With DFT (PBEsol), we obtain for Ca3BN4 in Pmmm, #47 a crystal density of 2.71 g/cm³ and an electronic DOS g(EF) of 0.31 per eV per atom. Calculations on Tm3ScTe6 in C2/m with DFT (r2SCAN) yield a crystal density of 6.64 g/cm³ and a signed distance to the hull of all other phases (positive above) of 3 meV atom⁻¹. Calculations on Ba2KClF4 in P4/mmm, #123 with DFT (r2SCAN) yield a crystal density of 3.79 g/cm³, a signed distance to the hull of all other phases (positive above) of 167 meV atom⁻¹ and a cohesive energy (E_coh) of 4.75 eV atom⁻¹. Calculations on WTaTe in P4/nmm, #129 with optB86b-vdW yield a crystal density of 13.22 g/cm³, a signed distance to the hull of all other phases (positive above) of 196 meV atom⁻¹ and an electronic DOS g(EF) of 0.49 per eV per atom. With DFT (r2SCAN), we obtain for Al3MgSr2 in R-3m, #166 a crystal density of 3.09 g/cm³, a signed distance to the hull of all other phases (positive above) of 30 meV atom⁻¹, a cohesive energy (E_coh) of 2.90 eV atom⁻¹ and an electronic DOS g(EF) of 0.52 per eV per atom. With DFT (r2SCAN), we obtain for CoTc3Ti2Ge2 in P-4m2, #115 a crystal density of 8.96 g/cm³, a signed distance to the hull of all other phases (positive above) of 107 meV atom⁻¹, a cohesive energy (E_coh) of 5.49 eV atom⁻¹ and an electronic DOS g(EF) of 0.67 per eV per atom. Calculations on Sr4C13P2 in P-3, #147 with r2SCAN+rVV10 yield a crystal density of 3.25 g/cm³, a signed distance to the hull of all other phases (positive above) of 8 meV atom⁻¹, a cohesive energy (E_coh) of 6.48 eV atom⁻¹ and an electronic DOS g(EF) of 0.20 per eV per atom. Calculations on Ir4SnSi2 in I4/mcm with DFT (r2SCAN) yield a crystal density of 14.11 g/cm³, a signed distance to the hull of all other phases (positive above) of 248 meV atom⁻¹, a cohesive energy (E_coh) of 6.18 eV atom⁻¹ and an electronic DOS g(EF) of 0.57 per eV per atom. Calculations on Li5Ru2Al4 in R-3m with DFT (PBE) yield a crystal density of 3.59 g/cm³, a signed distance to the hull of all other phases (positive above) of 50 meV atom⁻¹, a cohesive energy (E_coh) of 3.54 eV atom⁻¹ and an electronic DOS g(EF) of 0.45 per eV per atom. With DFT (r2SCAN), we obtain for Nb2LiKO6 in R3, #146 a crystal density of 4.34 g/cm³ and a cohesive energy (E_coh) of 5.96 eV atom⁻¹. With r2SCAN+rVV10, we obtain for Na3BF6 in Fm-3m, #225 a crystal density of 3.11 g/cm³, a signed distance to the hull of all other phases (positive above) of 320 meV atom⁻¹ and a cohesive energy (E_coh) of 4.30 eV atom⁻¹. With r2SCAN+rVV10, we obtain for SBrCl3 in Pc, #7 a crystal density of 2.73 g/cm³, a signed distance to the hull of all other phases (positive above) of 47 meV atom⁻¹ and a cohesive energy (E_coh) of 1.92 eV atom⁻¹. With DFT (r2SCAN), we obtain for Ti7Cd5PbO20 in P1, #1 a crystal density of 6.26 g/cm³, a signed distance to the hull of all other phases (positive above) of 75 meV atom⁻¹ and a cohesive energy (E_coh) of 5.51 eV atom⁻¹. With DFT (r2SCAN), we obtain for lithium phosphide in Fm-3m, #225 a crystal density of 1.65 g/cm³, a signed distance to the hull of all other phases (positive above) of 38 meV atom⁻¹ and a cohesive energy (E_coh) of 2.79 eV atom⁻¹. As measured, Li3P (hexagonal, P63/mmc) has a density of 1.44 g/cm³ (calculated from X-ray cell). With r2SCAN+rVV10, we obtain for Hg2SO4 in C2/c a crystal density of 6.82 g/cm³, a signed distance to the hull of all other phases (positive above) of 29 meV atom⁻¹ and a cohesive energy (E_coh) of 3.33 eV atom⁻¹. With DFT (r2SCAN), we obtain for SnCo2Sc in Fm-3m, #225 a crystal density of 7.78 g/cm³, a signed distance to the hull of all other phases (positive above) of -17 meV atom⁻¹, a cohesive energy (E_coh) of 4.55 eV atom⁻¹ and an electronic DOS g(EF) of 0.26 per eV per atom. With r2SCAN+rVV10, we obtain for KScCl4 in Cmcm a crystal density of 2.26 g/cm³, a signed distance to the hull of all other phases (positive above) of 39 meV atom⁻¹ and a cohesive energy (E_coh) of 4.16 eV atom⁻¹. With hybrid DFT (HSE06), we obtain for WAl2 in Fm-3m a crystal density of 6.91 g/cm³. Calculations on FeCuLa2O6 in Fm-3m, #225 with r2SCAN+U yield a crystal density of 7.03 g/cm³ and a signed distance to the hull of all other phases (positive above) of 37 meV atom⁻¹. With DFT (r2SCAN), we obtain for YbRhH3 in Pm-3m a crystal density of 9.68 g/cm³, a signed distance to the hull of all other phases (positive above) of -28 meV atom⁻¹, a cohesive energy (E_coh) of 3.55 eV atom⁻¹ and an electronic DOS g(EF) of 0.79 per eV per atom. Calculations on NaLi4InO4 in Pmmn with r2SCAN+rVV10 yield a crystal density of 3.27 g/cm³, a signed distance to the hull of all other phases (positive above) of 164 meV atom⁻¹ and a cohesive energy (E_coh) of 3.98 eV atom⁻¹. Calculations on MoLi6N4 in P4_2/nmc, #137 with DFT (r2SCAN) yield a crystal density of 3.00 g/cm³, a signed distance to the hull of all other phases (positive above) of -220 meV atom⁻¹ and a cohesive energy (E_coh) of 3.98 eV atom⁻¹. With r2SCAN+rVV10, we obtain for AgNaTe6 in P4/mmm, #123 a crystal density of 6.40 g/cm³, a cohesive energy (E_coh) of 2.60 eV atom⁻¹ and an electronic DOS g(EF) of 0.44 per eV per atom. With DFT (r2SCAN), we obtain for gallium antimonate in Pnc2, #30 a crystal density of 6.68 g/cm³, a signed distance to the hull of all other phases (positive above) of 23 meV atom⁻¹ and a cohesive energy (E_coh) of 4.57 eV atom⁻¹. In the lab, GaSbO4 (tetragonal, P42/mnm) shows a density of 6.57 g/cm³.